V_O with added F near the a-HfO$_{2}$/a-SiO$_{2}$ interface, 5.5 Å into the a-SiO$_{2}$ from interface 1; HSE06 hybrid DFT (remark: one site in one model; shallow levels aren't counted); energetically favored charge state with the Fermi level at the top of the valence band of amorphous HfO$_{2}$: 1 e; charge state of lowest formation energy at the conduction band minimum of amorphous HfO$_{2}$: -1 e
V_O with added H near the a-HfO$_{2}$/a-Al$_{2}$O$_{3}$ interface, 5.0 Å into the a-Al$_{2}$O$_{3}$ from interface 1; TASK (remark: one site in one model; shallow levels aren't counted; the passivant doesn't stay bonded at the defect; includes a wider rearrangement of the stack; its depth differs with its charge); energetically favored charge state with the Fermi level at the top of the valence band of amorphous HfO$_{2}$: 3 e; charge state of lowest formation energy at the conduction band minimum of amorphous HfO$_{2}$: -1 e